First-principles data

compound, space group, system, theory, remark, ideal tensile strength σ_ideal at the first Cauchy stress maximum [GPa], engineering strain corresponding to the ideal tensile strength [%], relative change in theoretical tensile strength σth vs. the pure host [%]
W, No. 229, "ordered alloy with iridium at a site fraction x = 1/16 on the tungsten sublattice, W15Ir (Pm-3m), neutral cell, [100] uniaxial tension with lateral and shear stresses relaxed", GGA-PBEsol, not checked against measurements; earlier instabilities weren't tested, 23.1, 11.4, -22.7
Ru, P63/mmc, "ordered alloy with Pd on 1 of 16 Ru sites, neutral Ru15Pd cell of symmetry P-6m2, in tension along [0001], other stresses relaxed", GGA-PBEsol, not checked against measurements; earlier instabilities weren't tested; the pure host has one before its peak, 38.8, 11.2, -18.6